Computed values

1. SnPbSb₂O₄ICl in Cm, monoclinic, (2+2) SL: MACE-MPA-0 (machine-learned potential) formation energy per atom -1.33 eV atom⁻¹
2. HfBiSb in Pma2, orthorhombic, (2+2) SL: r2SCAN meta-GGA cell volume per atom 25.7 Å^3/atom
3. Ti₂Fe₃Pt₃ in Pmmm, orthorhombic: DFT (PBEsol) (remark: doubtful) DOS near EF (about ±0.4 eV) 0.837 states/eV per atom, spin polarization near EF -57.94 %, maximum atom-resolved spin moment 2.452 Bohr magnetons
4. Ga2AsP in Pmc21, 1 + 1 superlattice: MACE-MPA-0 (machine-learned potential) cell volume per atom 22.3 Å^3/atom
5. FrKAu₂Te₂ in P3̄m1, trigonal: r2SCAN meta-GGA B0 31 GPa
6. Sn3Pb3SeSTe4 in Pm, 1 + 1 superlattice: HSE06 hybrid DFT volumetric mass density 6.985 g/cc, mean distance to the closest neighbouring atom 2.951 Å, a-axis length 7.708 Å, cell parameter along the b axis 4.434 Å, c 11.12 Å, β (conventional cell) 90.09 °
7. TiNbAl₂ in P4/mmm, tetragonal, (3+3) SL: r2SCAN meta-GGA (remark: doubtful) Hill-averaged shear modulus GH 78.70 GPa, Young's modulus (Voigt–Reuss–Hill average) 198.4 GPa, VRH Poisson's ratio 0.261, longitudinal sound velocity vl (polycrystalline) 7.016 km/s, transverse sound velocity vt of the polycrystalline aggregate 3.993 km/s, Debye temperature derived from elastic moduli 520.3 K
8. Sn₂Ge₂SSe₃ in Pm, monoclinic, (2+2) SL: r2SCAN+rVV10 cell volume per atom 24.9 Å^3/atom
9. ZrTiMo₂Mg₂C₂ in P3m1, trigonal, (1+1) SL: r2SCAN meta-GGA formation energy per atom -0.29 eV atom⁻¹
10. In2TeSe in R3m: r2SCAN meta-GGA DOS near EF (about ±0.4 eV) 0.225 states/eV per atom
11. FeCo2Pt2Pd3 in P4/nmm, 2 + 2 superlattice: DFT (PBEsol) cell volume per atom 13.4 Å^3/atom
12. CoNiPt₂ in Pmmm, orthorhombic, (3+3) SL: PBEsol+DMFT long-time d-shell moment in the paramagnet (maximum over sites) 1.264 Bohr magnetons, largest unscreened (instantaneous) d-shell local moment 1.797 Bohr magnetons, m*/m_band 2.339